Computed values

r²SCAN molecular dynamics predicts that one impact of a neutral 5 eV O atom on bare TiN(100) (incident along the normal, aimed at a point 0.1 Å from the highest Ti atom, on a line that passes 0.10 Å from Ti 0.2 Å below the top and 0.10 Å from N 2.2 Å below the top, slab at 0 K, depths below the host's highest atom, negative above it) (remark: the total energy wasn't well conserved; one trajectory, not a mean) has a potential energy gained by the system at time 43.3 fs of 0.94 eV and a potential energy gained by the system at time 84.2 fs of 0.84 eV.